orthorhombic Fe₈Pd₃Pt₂Ni₃ (Amm2, #38) by GGA-PBEsol => formation energy from the elements -0.06 eV atom⁻¹
Ba2SnTe3 (C2/c) by r²SCAN-L (remark: doubtful) => hole effective mass mh* harmonically averaged over directions 1.477 m₀
tetragonal MgCo₄Ga₃ (P4/mmm, #123) by GGA-PBEsol => density of states N(E) averaged over approximately EF ± 0.2 eV 0.325 states/eV per atom
tetragonal MnAu₉Pt₂ (P4/mmm, #123) by PET-OMat-S (machine-learned potential) => c44 32.69 GPa, ν (Hill average) 0.429, longitudinal sound velocity vl (polycrystalline) 3.146 km s⁻¹, transverse wave speed cT in a polycrystalline solid 1.108 km s⁻¹, Debye temperature from elastic wave velocities 145.1 K